DFT results

GdCoPb2Si (gadolinium cobalt lead silicide) (space group Fmm2) was studied in PBEsol+U, where its net magnetic moment μ equals 1.41 Bohr magnetons per atom.
Within EAM (force field), the Ta-Ag-Pt compound TaAg3Pt5 (space group Imm2) is found to have a cell volume per atom of 15.5 A^3/atom.
Rb substituting for Cs in CsCaInBr6 (space group P312) (1 in 6) was studied in SG4 (remark: doubtful: it includes the strain energy of another functional's geometry), where its substitution energy equals 0.20 eV.
A neutral O interstitial in In2Al5AsSb6 (space group Imm2) (28-atom cell) was studied in DFT (r2SCAN), where its calculated largest eigenvalue gap in the neighborhood of the Fermi level equals 1.063 eV and its calculated gap between the highest occupied and lowest unoccupied levels equals 1.063 eV.
Within r2SCAN+D4+SOC, the La-Au-Zn-In compound LaAuZn2In (space group I-4m2) is found to have a mean density of states in a window of roughly ±0.2 eV centred on E_F of 0.622 states/eV per atom.
Within PET-MAD-S 1.6 (machine-learned potential), the (100) surface of Ti2Si (titanium silicide) (space group I4/mcm) (6.1 Å film) is found to have a γ_surf of 2.87 J/m².
Ba2CuO2ClBr (space group Fmm2) was studied in DFT (PBEsol) (remark: doubtful: it relaxed to a cell whose proportions differ from the given one's by over 8%), where its mean density of states in a window of roughly ±0.4 eV centred on E_F equals 0.189 states/eV per atom.
Within mBEEF, a Ga atom occupying an Au lattice site in NiAs-type AuSn (25% Ga) is found to have a mean density of states in a window of roughly ±0.4 eV centred on E_F of 0.386 states/eV per atom.
A neutral Ga monovacancy (site 2 of 4) in ordered In0.2Ga0.8P (space group R3m) (30-atom cell) was studied in DFT (PBEsol) (remark: doubtful: the moment doesn't fit the electron count, so bands are partly filled on this k-mesh), where its calculated largest eigenvalue gap in the neighborhood of the Fermi level equals 0.922 eV and its calculated gap between the highest occupied and lowest unoccupied levels equals 0.000 eV.
Cu substituting for Li (site 1 of 3) in Li7TaO6 (space group R3) (1 in 28) was studied in hybrid DFT (HSE06), where its calculated largest eigenvalue gap in the neighborhood of the Fermi level equals 4.014 eV and its calculated gap between the highest occupied and lowest unoccupied levels equals 4.014 eV.
Within DFT (LDA), a Mg atom occupying a Na lattice site (site 3 of 3) in Na3InCl6 (sodium indium chloride) (space group R3) (1 in 9) is found to have a net spin magnetic moment per cell of 0.904 Bohr magnetons and a largest single-site spin moment (m_max) of 0.240 Bohr magnetons.
The (110) surface of Cu-Au-Sn compound CuAuSn (space group F-43m) (6.4 Å film) was studied in TM, where its E_vac − E_F equals 4.46 eV.
The (10-10) surface of Sr2CdO3 (strontium cadmium oxide) (space group P-3m1) (12.3 Å film) was studied in hybrid DFT (HSE06), where its ionization energy equals 4.67 eV.
The (100) surface of YTiGe (yttrium titanium germanide) (space group I4/mmm) (6.0 Å film) was studied in DFT (PBEsol), where its net magnetic moment μ equals 0.31 Bohr magnetons per atom.
A Re atom occupying a Pt lattice site in tetragonal Pt2Si (1 in 16) was studied in SOGGA11, where its mean density of states in a window of roughly ±0.4 eV centred on E_F equals 0.264 states/eV per atom.
NbFeSe2 (space group P21/c) was studied in rVV10, where its compression modulus equals 45 GPa.
A (100) film of NbIr2Cu (about 8 Å thick ({110} on the underlying tetragonal axes), with Pd for the outermost Cu) was studied in rev-vdW-DF2 (remark: doubtful), where its mean density of states in a window of roughly ±0.2 eV centred on E_F equals 0.760 states/eV per atom.
Within DFT (PBEsol), Sr2InSn (space group Fm-3m) is found to have a compression modulus of 33 GPa.
Within hybrid DFT (HSE06), the (010) surface of Cd2ZnWO6 (space group P21/c) (11.0 Å film) is found to have an ionization energy of 7.61 eV.
A neutral Te monovacancy in Mn3Si2Te6 (space group P-31c) (44-atom cell) was studied in hybrid DFT (HSE06) (remark: not the ground state), where its calculated largest eigenvalue gap in the neighborhood of the Fermi level equals 0.954 eV, its calculated gap between the highest occupied and lowest unoccupied levels equals 0.954 eV, its net spin magnetic moment per cell equals 60 Bohr magnetons and its largest single-site spin moment (m_max) equals 4.696 Bohr magnetons.
A neutral Sn monovacancy in ordered Sn0.2Ge0.2Si0.6 (space group C2/m) (30-atom cell) was studied in DFT (PBEsol), where its average outward breathing displacement of the defect's nearest neighbours equals -0.745 Å and its maximum change in position of a host atom equals 2.294 Å.
Within DFT (PBEsol), the (100) surface of PdTe5 (palladium telluride) (space group P2/m) (15.3 Å film) is found to have a calculated band gap of 0.00 eV.
A Ge atom occupying a Fe lattice site (next to 8 Fe) in D03 Fe3Ga (16.7% Ge) was studied in DFT (PBEsol), where its mean density of states in a window of roughly ±0.4 eV centred on E_F equals 0.921 states/eV per atom, its DOS spin polarization near E_F equals 21.18 %, its net spin magnetic moment per cell equals 2.61 Bohr magnetons and its largest single-site spin moment (m_max) equals 2.302 Bohr magnetons.
The (001) surface of Zr-Ni-Cu compound Zr2NiCu (space group P21/m) (5.9 Å film) was studied in hybrid DFT (HSE06), where its mean density of states in a window of roughly ±0.2 eV centred on E_F equals 0.715 states/eV per atom.